m-hafnium oxide, C at an interstitial site, C1 geometry, q = +4
functional: RPBE at r2SCAN's lattice
remark: the structure may be metastable in r2SCAN
mean C–O distance (defect C to 4 O neighbours): 1.413 Å

alpha-quartz SiO2 in P3221, C on Si's site, charge 0, C2 symmetry
functional: PBEsol at r2SCAN's lattice
mean C–O distance (defect C to 4 O neighbours): 1.393 Å